Crystal; Functional; Remark; Gold self-interstitial migration barrier, [1-10] direction [eV]; Gold self-interstitial migration barrier, [33-2] direction [eV]
Au self-diffusion along the Σ11 (113)[1-10] symmetric tilt grain boundary in fcc Au; RPBE; "the same calculation in r2SCAN missed its lab check; may depend on the cell's width"; 0.25; 0.25